{"formula": "β-Ga2O3", "sg": "C2/m", "case": "Cr on Ga's site, in its lowest form at each charge", "xc": "DD-r2SCAN", "remark": "the supercell may bias an open shell's anisotropy; not checked against measurements", "lowest principal value of the elastic dipole (positive if it expands the crystal) (charge +1, Fermi level at the valence band top) [eV]": -3.5, "middle principal value of the elastic dipole (positive if it expands the crystal) (charge +1, Fermi level at the valence band top) [eV]": -2.6, "highest principal value of the elastic dipole (positive if it expands the crystal) (charge +1, Fermi level at the valence band top) [eV]": -0.7}
{"formula": "Si", "case": "substitutional Co, most stable geometry for each charge state", "xc": "DD-r2SCAN", "lowest principal value of the elastic dipole (positive if it expands the crystal) (charge -1, Fermi level at the valence band top) [eV]": -7.5, "middle principal value of the elastic dipole (positive if it expands the crystal) (charge -1, Fermi level at the valence band top) [eV]": -0.1, "highest principal value of the elastic dipole (positive if it expands the crystal) (charge -1, Fermi level at the valence band top) [eV]": -0.1}
{"formula": "4H-SiC", "case": "vacancy–F defect pair (V_C–F_C), most stable geometry for each charge state", "xc": "HSE06", "remark": "not checked against measurements", "lowest principal value of the elastic dipole (positive if it expands the crystal) (charge 0) [eV]": -14.2, "middle principal value of the elastic dipole (positive if it expands the crystal) (charge 0) [eV]": 12.6, "highest principal value of the elastic dipole (positive if it expands the crystal) (charge 0) [eV]": 18.4}
{"formula": "cubic Y2O3", "sg": "Ia-3", "case": "N on O's site next to a vacancy of O, in its lowest form at each charge", "xc": "r²SCAN", "remark": "not checked against measurements", "lowest principal value of the elastic dipole (positive if it expands the crystal) (charge +1, Fermi level at the valence band top) [eV]": -0.6, "middle principal value of the elastic dipole (positive if it expands the crystal) (charge +1, Fermi level at the valence band top) [eV]": 5.6, "highest principal value of the elastic dipole (positive if it expands the crystal) (charge +1, Fermi level at the valence band top) [eV]": 6.8}
{"formula": "InGaZnO₄", "sg": "P2/m, #10", "case": "vacancy–Hf defect pair (V_Ga–Hf_In), ordered cations, ground-state configuration in each charge state", "xc": "DD-r2SCAN", "remark": "the supercell may bias an open shell's anisotropy; not checked against measurements", "lowest principal value of the elastic dipole (positive if it expands the crystal) (charge -1, Fermi level at the valence band top) [eV]": -1.1, "middle principal value of the elastic dipole (positive if it expands the crystal) (charge -1, Fermi level at the valence band top) [eV]": 4.4, "highest principal value of the elastic dipole (positive if it expands the crystal) (charge -1, Fermi level at the valence band top) [eV]": 9.0}
{"formula": "monoclinic ZrO₂", "case": "O–Si defect pair (Oᵢ–Si_Zr), most stable geometry for each charge state", "xc": "r²SCAN", "remark": "not checked against measurements", "lowest principal value of the elastic dipole (positive if it expands the crystal) (charge -2, Fermi level at the valence band top) [eV]": -14.0, "middle principal value of the elastic dipole (positive if it expands the crystal) (charge -2, Fermi level at the valence band top) [eV]": -4.0, "highest principal value of the elastic dipole (positive if it expands the crystal) (charge -2, Fermi level at the valence band top) [eV]": 9.9}
{"formula": "cubic diamond (C)", "case": "As–Al defect pair (As_C–Al_C), most stable geometry for each charge state", "xc": "DD-r2SCAN", "remark": "the pair may not be bound", "lowest principal value of the elastic dipole (positive if it expands the crystal) (charge 0) [eV]": 46.6, "middle principal value of the elastic dipole (positive if it expands the crystal) (charge 0) [eV]": 65.2, "highest principal value of the elastic dipole (positive if it expands the crystal) (charge 0) [eV]": 65.2}
{"formula": "zinc blende SiGe", "case": "Mn substituting for Si, atomically ordered alloy, global-minimum geometry for each charge state q", "xc": "HSE06", "remark": "not checked against measurements", "lowest principal value of the elastic dipole (positive if it expands the crystal) (charge 0) [eV]": 0.8, "middle principal value of the elastic dipole (positive if it expands the crystal) (charge 0) [eV]": 1.5, "highest principal value of the elastic dipole (positive if it expands the crystal) (charge 0) [eV]": 8.8}
{"formula": "beta-Si₃N₄", "case": "Pd interstitial, in the energetically most favorable arrangement on its migration route", "xc": "GGA-PBEsol", "remark": "not checked against measurements", "lowest principal value of the elastic dipole (positive if it expands the crystal) (charge 0) [eV]": 2.9, "middle principal value of the elastic dipole (positive if it expands the crystal) (charge 0) [eV]": 2.9, "highest principal value of the elastic dipole (positive if it expands the crystal) (charge 0) [eV]": 6.3}
{"formula": "ZnO", "case": "Ga substituting for Zn, most stable geometry for each charge state", "xc": "HSE06", "remark": "not checked against measurements", "lowest principal value of the elastic dipole (positive if it expands the crystal) (charge +1, Fermi level at the valence band top) [eV]": 0.1, "middle principal value of the elastic dipole (positive if it expands the crystal) (charge +1, Fermi level at the valence band top) [eV]": 1.2, "highest principal value of the elastic dipole (positive if it expands the crystal) (charge +1, Fermi level at the valence band top) [eV]": 1.2}
{"formula": "AlN", "case": "interstitial Al, most stable geometry for each charge state", "xc": "HSE06", "remark": "not checked against measurements", "lowest principal value of the elastic dipole (positive if it expands the crystal) (charge +1, Fermi level at the valence band top) [eV]": 7.4, "middle principal value of the elastic dipole (positive if it expands the crystal) (charge +1, Fermi level at the valence band top) [eV]": 16.0, "highest principal value of the elastic dipole (positive if it expands the crystal) (charge +1, Fermi level at the valence band top) [eV]": 42.1}
{"formula": "α-Ti", "sg": "P6₃/mmc, #194", "case": "substitutional vanadium", "xc": "RPBE", "remark": "the same calculation in PBEsol missed its lab check", "lowest principal value of the elastic dipole (positive if it expands the crystal) [eV]": -2.7, "middle principal value of the elastic dipole (positive if it expands the crystal) [eV]": -2.7, "highest principal value of the elastic dipole (positive if it expands the crystal) [eV]": -2.3}